Simulation summary

1. tetragonal YSc2Sb3 (yttrium scandium antimonide) [No. 139]: vdW-DF3-opt1 volume 26.1 Å³ per atom
2. Sc4Ir3 [R-3m]: SOGGA11 volume 19.1 Å³ per atom
3. monoclinic Mg2HgZnS4 (magnesium mercury zinc sulfide) [No. 8], biaxial ε∥ = +1.5%, (010) plane: PBEsol+D3(BJ) volume 22.0 Å³ per atom
4. tetragonal NpNi2Ge2 (neptunium nickel germanide) [No. 139]: LDA (remark: not the ground state) volume 15.1 Å³ per atom
5. CaO4 [P2/m]: r2SCAN+D3(BJ) volume 12.5 Å³ per atom
6. tetragonal RbMgCuTe2 (rubidium magnesium copper telluride) [No. 119], +1% uniaxial deformation along [110]: PBEsol volume 29.0 Å³ per atom
7. monoclinic Pd-Au-In compound Pd6Au5In [No. 10]: MACE-MPA-0 (machine-learned potential) volume 16.9 Å³ per atom
8. tetragonal SrNiRuGe2 (strontium nickel ruthenium germanide) [No. 119]: r2SCAN volume 18.6 Å³ per atom
9. hexagonal Nb-Li compound Nb4Li3 [No. 191]: LDA volume 15.4 Å³ per atom
10. tetragonal Al4SbSe3 [No. 139]: MACE-MPA-0 (machine-learned potential) volume 21.0 Å³ per atom
11. monoclinic La2ScInO6 (lanthanum scandium indium oxide) [No. 14], P = 9 GPa: r2SCAN volume 13.0 Å³ per atom
12. tetragonal Al2CoCuRu2Ti2 [No. 82]: SOGGA volume 13.1 Å³ per atom
13. hexagonal C2CdSiTi4 [No. 187]: r2SCAN+SOC volume 13.9 Å³ per atom
14. tetragonal SrZrN2 (strontium zirconium nitride) [No. 122]: OFR2 volume 17.6 Å³ per atom
15. orthorhombic CaMgZr2O6 (calcium magnesium zirconium oxide) [No. 31]: rigid-ion Morse (force field) volume 12.3 Å³ per atom
16. monoclinic Ta-Al compound Ta5Al [No. 12], P = 9 GPa: MACE-MPA-0 (machine-learned potential) volume 17.0 Å³ per atom
17. cubic gallium(III) antimonide [No. 205], biaxial ε∥ = -1.6%, (111) plane: r2SCAN volume 25.9 Å³ per atom
18. tetragonal Ti-Ru-Co-Ni compound Ti4RuCo4Ni [No. 123]: PET-OMat-S (machine-learned potential) volume 13.0 Å³ per atom
19. trigonal Al3As2In3Sb4 [No. 156]: PET-OMat-S (machine-learned potential) volume 31.0 Å³ per atom
20. rhombohedral Mg-Sc-Au-Ga compound Mg2ScAu2Ga2 [No. 166]: r2SCAN volume 18.5 Å³ per atom
21. cubic VGaF3 (vanadium gallium fluoride) [No. 221], biaxial ε∥ = -1%, (001) plane: r2SCAN volume 13.7 Å³ per atom
22. trigonal AsIn6N4P [No. 156], P = 4 GPa: PBEsol volume 18.1 Å³ per atom
23. orthorhombic Au2SnSb (gold tin antimonide) [No. 74]: PBEsol volume 22.5 Å³ per atom
24. Au5Ge [R32]: optB88-vdW volume 18.4 Å³ per atom